DFT results

Compound  System  Functional  Remark  Result
pristine copper (111) substrate  In atom (bonded to 3 Cu of the surface) of reacted InI3 (split into In (on Cu) and 3 × I (on Cu)), coverage 1.14 per nm²  RPBE ΔSCF on r2SCAN+rVV10 geometries  not checked against measurements; other products may be lower  shift in In 3d5/2 core ionisation energy (binding energy plus adsorbate-free surface work function) relative to indium attached to 3 I in InI3 gas -3.42 eV
hydroxylated bixbyite In2O3(111), with 3.4 bridging OH per nm²  surface In atom (bonded to 5 O, and to Cl of the adsorbate; 1.3 Å below the adsorbate-free surface's top heavy atom) beside reacted HfCl4 (split into Cl3Hf (on In and O) and Cl (on In)), coverage 0.56 per nm²  HSE06 ΔSCF on r2SCAN+rVV10 geometries  its lab check passed, but had no case like this; other products may be lower  indium 3d5/2 core-electron binding energy shift (ΔCEBE) from the same level in the substrate 0.49 eV